Compound & System & Theory & Remark & Result \\
\hline
a-SiO$_{2}$ slab with 4.1 surface OH per nm² & reaction [CHO2]* + HfCl4 → Cl* + [CHO2]HfCl3 at a full inhibitor layer of HCOOH (bound by HCOOH + OH* → CHO2* + H2O; 4.1 per nm²), less one molecule per cell,, in-plane cell area 1.45 nm² & optB88-vdW//r²SCAN+rVV10 & not checked against measurements; an unconfirmed saddle; one patch of a glass that a learned potential made; the slab has a lower form & transition-state energy (relative to the separated reactants) -0.40 eV; activation barrier (from the adsorbed state) 0.65 eV \\
clean W(110) surface & reaction HfCp(NMe2)3 → Hf(C5H5)(NMe2)2* + NMe2* (HfCp(NMe2)3 = (cyclopentadienyl)tris(dimethylamido)hafnium), in-plane cell area 1.13 nm² & optB88-vdW//r²SCAN+rVV10 & r2SCAN+rVV10 missed its lab check on barriers; crowded by its periodic images & transition-state energy (relative to the separated reactants) -2.23 eV \\
amorphous Si3N4 with 4.3 NH2 and 4.3 NH per nm² & reaction Mo(cht)(CO)3 → Mo(cht)(CO)2* + CO (Mo(cht)(CO)3 = tricarbonyl(cycloheptatriene)molybdenum) at a full inhibitor layer of acetylacetone (enol) (bound by Hacac + NH2* → C5H7O2* + NH3; 3.4 per nm²), 1.16 nm² cell & rev-vdW-DF2//r²SCAN+rVV10 & not checked against measurements; from a constrained structure, not a true saddle; its edge-sharing tetrahedra may be unusually reactive; one patch of a glass that a learned potential made; the slab has a lower form & transition-state energy (relative to the separated reactants) 5.90 eV; activation barrier (from the adsorbed state) 6.48 eV; shift of the transition-state energy by the inhibitor (inhibited less uninhibited surface, each at its best site) 5.17 eV \\
clean Ru(0001) surface & reaction [C4H11O3P]* + Ru(tmm)(CO)3 → [C4H11O3P]Ru(tmm)(CO)2* + CO (Ru(tmm)(CO)3 = tricarbonyl(trimethylenemethane)ruthenium) at a full inhibitor layer of butylphosphonic acid (bound by BuPO3H2 → PC4H10O3* + ½ H2; 5.7 per nm²), less one molecule per cell,, in-plane cell area 1.57 nm² & r²SCAN+rVV10 & not checked against measurements; from a constrained structure, not a true saddle; the reference layer relaxed to a lower form & transition-state energy (relative to the separated reactants) 3.87 eV; activation barrier (from the adsorbed state) 4.36 eV \\
amorphous Al2O3 with 7.2 OH per nm² & reaction WF6 → WF5* + F* at a full inhibitor layer of aniline (bound by aniline + OH* → C6H6N* + H2O; 4.5 per nm²), less one molecule per cell,, 1.11 nm² cell & r²SCAN+rVV10 & not checked against measurements; an unconfirmed saddle; one patch of a glass that a learned potential made; the slab has a lower form & transition-state energy (relative to the separated reactants) 0.78 eV; activation barrier (from the adsorbed state) 1.68 eV; shift of the transition-state energy by the inhibitor (inhibited less uninhibited surface, each at its best site) 2.24 eV \\